Simulation summary

Within DFT-PBE, the (100) eta2-AlCu surface [C2/m, monoclinic] (13.9 Å thin film) is found to have a ⟨dNN⟩ of 2.474 Å, a z_max − z_min of the slab's atomic positions of 12.37 Å and a shortest nearest-neighbor distance of 2.423 Å.

Within DFT (LDA), CdAlInO4 [Imma, orthorhombic] is found to have an enthalpy of mixing ΔH_mix from the Fd-3m end members CdIn2O4 and CdAl2O4 of 32.24 meV atom⁻¹.

MnFeP2 [Pmn21] was studied in DFT-PBEsol, where its net magnetic moment μ equals 0.22 Bohr magnetons per atom.

kesterite CZTS was studied in DFT-r2SCAN, where its theoretical highest occupied to lowest unoccupied eigenvalue gap equals 0.509 eV.